HSE06 gives orthorhombic Pb(OH)2 (Aea2) a computed minimum direct band gap of 3.97 eV.
r2SCAN+U gives monoclinic CsMoP2O7 (P21/c) a formation energy from the elements of -2.5 eV per atom.
vdW-DF-cx predicts that tetragonal Ag3NbS4 (I-42m) has an atomic volume of 21 A^3/atom.
r2SCAN+D4 predicts that triclinic AsClF6 (P1) has a computed electronic band gap of 3.1 eV.